Within DFT (LDA), In₂Al₂P₃As [R3m] (under biaxial strain of +3% in the (0001) plane) (remark: without LO-TO splitting) is found to have a maximum zone-center phonon frequency (no LO-TO splitting) of 434 1/cm.